Computed values

free-standing rutile (P42/mnm) TiO2(110) slab with 4 cation layers, 2×1 supercell, 2 HF adsorbed on each surface per 38 Å² cell by r²SCAN+rVV10 (remark: not checked against measurements) → tensile (+) or compressive (−) surface stress along the cell's 5.90 Å axis 0.14 N/m, surface stress component perpendicular to the 5.90 Å axis (positive in tension) 0.85 N/m, absolute off-diagonal component of the surface stress tensor, with one axis along the 5.90 Å cell edge 0.00 N/m